Simulation summary

Hf2SnS5Se in P3m1 by r2SCANh → computed smallest direct gap 2.311 eV
CSi5 in C222, +4.5% biaxial strain parallel to (010) by LDA → computed band gap 0.0 eV
RuGaH6 in R-3 by PBEsol → energy of formation 0.3 eV/atom
Ni2PtMn3 in Pmma by HSEsol → density of states within about 0.4 eV of the Fermi level 0.263 states/eV per atom, spin polarisation near the Fermi level -9.19 %, largest spin moment on one atom 4.015 μB
AlNi2RuC in P4/mmm by LDA → volume 11 Å³/atom
ordered Sn0.5Ge0.25Si0.25 in P-6m2 by PET-OMAD-S (machine-learned potential) → volume 28 Å³/atom
AlIrTiCa in P4/nmm by HSE06 → computed band gap 0.0 eV
PdU2C2 in I4/mmm by MACE-MPA-0 (machine-learned potential) → elastic constant C44 56.85 GPa, Poisson's ratio (Hill average) 0.322, longitudinal speed of sound in a polycrystal 4.245 km/s, transverse speed of sound in a polycrystal 2.176 km/s, elastic Debye temperature 292.1 K
Cu3Pt2Ni in Pmmm by PBEsol+DMFT → largest lasting moment of a d shell in the paramagnet 0.356 μB, largest instantaneous moment of a d shell 1.044 μB, mass enhancement of the quasiparticles 1.498
TaHfSeTe3 in Pm, -2% biaxial strain parallel to (001) by HISS → computed band gap 0.0 eV
C6H3Cl3 in C2/c, under 3 GPa by HSE06+D3 → longest distance from H to its first shell of neighbours 1.080 Å, change in volume -18.03 %
CdKRbTe in F-43m by optB88-vdW → energy of formation -0.8 eV/atom